Simulation summary

formula, system, method, remark, first-neighbour distance of the Ir atom [angstrom]
extra Ir atom in low-density amorphous SiO2, "charge state q = -1, lowest-energy site per supercell, averaged over supercells", r2SCAN, this method missed its lab check; the glass is a bond-switching model, 1.94